First-principles data

- ordered AuInTe0.25Se1.75 in Pm: LAK (remark: doubtful: it includes the strain energy of another functional's geometry) ΔH_mix relative to AuInTe2 (I-42m) and AuInSe2 (I-42m) 2.358 meV atom⁻¹